DFT-PBEsol run on intermetallic Co₉AgCu₂ in P1̄, triclinic, (001) biaxial strain, ε∥ = -1.5%, ε⊥ = 0 finished: density of states N(E) averaged over approximately EF ± 0.4 eV = 1.160 states/eV per atom, spin polarization P close to the Fermi level = -71.03 %, largest local magnetic moment (spin contribution) = 1.684 μB, total energy per atom referenced to zero strain = 7.661 meV/atom, average in-plane stress (tensile positive) = -7.738 GPa
DFT-r2SCAN run on Ti₂W₃O₁₂ (titanium tungsten oxide) in Pbcn, orthorhombic finished: density of states N(E) averaged over approximately EF ± 0.4 eV = 0.274 states/eV per atom, spin polarization P close to the Fermi level = 84.96 %, largest local magnetic moment (spin contribution) = 0.601 μB